## rutile SnO2 (space group P42/mnm, tetragonal), N_O-Zn_Sn pair, charge state +3, C1 symmetry
PBEsol at r²SCAN's lattice results
⟨d(N–O)⟩ over 2 O neighbors of the defect N: 1.271 angstrom

## cubic Sc2O3 (space group Ia-3, cubic), Mg_Sc-N_O pair, charge state +3, C1 symmetry
r²SCAN results
⟨d(N–O)⟩ over 2 O neighbors of the defect N: 1.364 angstrom
⟨d(Mg–O)⟩ over 3 O neighbors of the defect Mg: 2.000 angstrom
net integrated spin magnetization: 1 μ_B